Formula & Space group & System & Theory & Result \\
\hline
calcium tin arsenide CaSnAs₂ & Fdd2 & NSP calculation & r2SCAN & calculated lowest direct bandgap 1.02 eV \\
CoS & F-43m & - & HSE06 & calculated lowest direct bandgap 2.79 eV \\
BiCu₂SbS₄ & P2₁/c & - & HSE06 & calculated lowest direct bandgap 1.71 eV \\
barium magnesium chloride Ba₂MgCl₆ & P3̄ & - & HSE06 & calculated lowest direct bandgap 6.85 eV \\
barium nickel titanium oxide Ba₂NiTiO₆ & R3m & - & HSE06 & calculated lowest direct bandgap 2.84 eV \\
Ca₂Hg₅Cd₅O₁₀(OH)₂Cl₂ & P2₁/m & - & HSE06+D3 & calculated lowest direct bandgap 2.85 eV; calculated band gap with SOC 2.87 eV; density ρ 7.11 g/cm^3; ΔE vs. competing phases 9 meV atom⁻¹ \\
aluminum iridium fluoride AlIrF₆ & P2₁/c & - & HSE06 & calculated lowest direct bandgap 3.80 eV \\
lithium zinc nitride Li₁₃Zn₄N₇ & R3m & - & HSE06 & calculated lowest direct bandgap 1.37 eV \\